CaInGa2 (space group P4/mmm) / r²SCAN / colour CIELAB (L*) 93 / colour CIELAB (a*) 0.00 / colour CIELAB (b*) 0.00 / colour CIELAB (C*) 0.00
ZrVW (space group Imma) / r²SCAN / colour CIELAB (L*) 83 / colour CIELAB (a*) -2 / colour CIELAB (b*) 2 / colour CIELAB (C*) 3
IrB (space group P63/mmc) / r²SCAN / colour CIELAB (L*) 72 / colour CIELAB (a*) 0.00 / colour CIELAB (b*) -1 / colour CIELAB (C*) 1
HfCu2Zn3 (space group P63/mmc) / r²SCAN / colour CIELAB (L*) 82 / colour CIELAB (a*) -2 / colour CIELAB (b*) 17 / colour CIELAB (C*) 17
Ni2GaAl4 (space group R-3m) / r²SCAN / colour CIELAB (L*) 75 / colour CIELAB (a*) 7 / colour CIELAB (b*) 4 / colour CIELAB (C*) 8
ZnGaAl5 (space group P4/mmm) / r²SCAN / colour CIELAB (L*) 93 / colour CIELAB (a*) 0.00 / colour CIELAB (b*) -2 / colour CIELAB (C*) 2
Ni6GaAl2 (space group P-3m1) / r²SCAN / colour CIELAB (L*) 79 / colour CIELAB (a*) 1 / colour CIELAB (b*) 8 / colour CIELAB (C*) 8
Mg4PtGa3 (space group Pmm2) / r²SCAN / colour CIELAB (L*) 88 / colour CIELAB (a*) 0.00 / colour CIELAB (b*) 5 / colour CIELAB (C*) 5
TiNi4P2 (space group P42/mnm) / r²SCAN / colour CIELAB (L*) 75 / colour CIELAB (a*) -1 / colour CIELAB (b*) 2 / colour CIELAB (C*) 2
Ca3Pt3Zn (space group Cmcm) / r²SCAN / colour CIELAB (L*) 73 / colour CIELAB (a*) 3 / colour CIELAB (b*) 7 / colour CIELAB (C*) 8
Ca2PtGe3 (space group Fmmm) / r²SCAN / colour CIELAB (L*) 72 / colour CIELAB (a*) -7 / colour CIELAB (b*) 0.00 / colour CIELAB (C*) 7
RuRh5Pd2 (space group I4/mmm) / r²SCAN / colour CIELAB (L*) 92 / colour CIELAB (a*) 0.00 / colour CIELAB (b*) 3 / colour CIELAB (C*) 3
Ca2ScPt3Ge4 (space group P-4m2) / r²SCAN / colour CIELAB (L*) 77 / colour CIELAB (a*) -3 / colour CIELAB (b*) 2 / colour CIELAB (C*) 3
CaPd2Sb (space group Pnma) / r²SCAN / colour CIELAB (L*) 76 / colour CIELAB (a*) -2 / colour CIELAB (b*) 3 / colour CIELAB (C*) 3
Y2Ni5Si4 (space group Fmmm) / r²SCAN / colour CIELAB (L*) 68 / colour CIELAB (a*) 3 / colour CIELAB (b*) -2 / colour CIELAB (C*) 4
CaYNi4Si4 (space group P4/mmm) / r²SCAN / colour CIELAB (L*) 71 / colour CIELAB (a*) 7 / colour CIELAB (b*) 4 / colour CIELAB (C*) 8
Sr2CaPd4Sb3 (space group P-4m2) / r²SCAN / colour CIELAB (L*) 71 / colour CIELAB (a*) 8 / colour CIELAB (b*) 10 / colour CIELAB (C*) 13
Zr3Pt2AuZn3 (space group P-62m) / r²SCAN / colour CIELAB (L*) 81 / colour CIELAB (a*) 0.00 / colour CIELAB (b*) 5 / colour CIELAB (C*) 5
Ba3Ir2Ga3 (space group Cmcm) / r²SCAN / colour CIELAB (L*) 77 / colour CIELAB (a*) 0.00 / colour CIELAB (b*) 2 / colour CIELAB (C*) 2
Tl-1212 TlSr2CaCu2O7 / r²SCAN / colour CIELAB (L*) 48 / colour CIELAB (a*) -3 / colour CIELAB (b*) -10 / colour CIELAB (C*) 11
TiNb12In3 (space group Pmmm) / r²SCAN / colour CIELAB (L*) 81 / colour CIELAB (a*) 0.00 / colour CIELAB (b*) 3 / colour CIELAB (C*) 3
Sc2AgAl (space group Fm-3m) / r²SCAN / colour CIELAB (L*) 74 / colour CIELAB (a*) 1 / colour CIELAB (b*) 4 / colour CIELAB (C*) 4
ZrAgSi (space group P-6m2) / r²SCAN / colour CIELAB (L*) 76 / colour CIELAB (a*) -1 / colour CIELAB (b*) 3 / colour CIELAB (C*) 3
Sc6AsSe5 (space group C2/m) / r²SCAN / colour CIELAB (L*) 50 / colour CIELAB (a*) 33 / colour CIELAB (b*) 7 / colour CIELAB (C*) 34